DFT results

| compound | space group | system | method | remark | upper limit of the stable charge-state range [e] | minimum stable charge state [e] |
|---|---|---|---|---|---|---|
| InAl₃As₄ | P-43m, cubic | Na in an interstitial position, alloy with an ordered atomic arrangement | r²SCAN with HSE06 band edges | a lower state may be missing | 1 | 0.00 |